Simulation summary

1. amorphous In-Ga-Zn-O (In:Ga:Zn = 5:1:6), O atom (neighbours Zn at 1.98 Å (which has 4 O), Zn at 1.98 Å (4 O), Zn at 2.04 Å (4 O), In at 2.09 Å (5 O); 3.14 Å from the defect) at an O vacancy holding one H (charge +1; as H on metal; the missing O was bonded to 1 In, 1 Ga and 1 Zn; nearest metals Zn at 1.8 Å, Ga at 2.0 Å, In at 2.7 Å, Zn at 3.3 Å and Zn at 3.4 Å): DFT-r2SCAN (remark: such values missed their lab check; a learned potential made the glass) nuclear quadrupole coupling constant C_Q of ¹⁷O 2.25 MHz, quadrupole asymmetry parameter η 0.65
2. amorphous InGaZnO4 (cooled at 270 K/ps), O atom (bonded to 1 In, 1 Ga and 1 Zn; 3.21 Å from the defect) at an O vacancy holding one H (charge -1; as H on metal; the missing O was bonded to 1 In, 1 Ga and 2 Zn; nearest metals Ga at 1.9 Å, In at 2.2 Å, Zn at 2.2 Å, Zn at 2.7 Å and Zn at 3.6 Å): DFT-r2SCAN (remark: such values missed their lab check; a learned potential made the glass; it may ionize in a larger cell; metals trap two of the electrons, and in HSE06 such forms are almost never as stable as charge +1) nuclear quadrupole coupling constant C_Q of ¹⁷O -4.01 MHz, quadrupole asymmetry parameter η 0.89
3. amorphous In-Ga-Zn oxide (In:Ga:Zn = 5:1:3), O atom (bonded to 2 In and 1 Zn; 2.90 Å from the defect) at an O vacancy holding one H (charge -1; as H on metal; the missing O was bonded to 2 In, 1 Ga and 1 Zn; nearest metals In at 1.8 Å, In at 1.9 Å, In at 2.7 Å, In at 3.3 Å and Ga at 3.6 Å): HSE06 on r2SCAN geometries (remark: such values missed their lab check; a learned potential made the glass; it may ionize in a larger cell; metals trap two of the electrons, and in HSE06 such forms are almost never as stable as charge +1) nuclear quadrupole coupling constant C_Q of ¹⁷O 3.60 MHz
4. amorphous In-Ga-Zn-O (In:Ga:Zn = 3:1:1), O atom (bonded to 4 In at 2.07 to 2.33 Å), undefected host, quenched structure no. 1: LAK on r2SCAN geometries (remark: such values missed their lab check; a learned potential made the glass) nuclear quadrupole coupling constant C_Q of ¹⁷O -1.66 MHz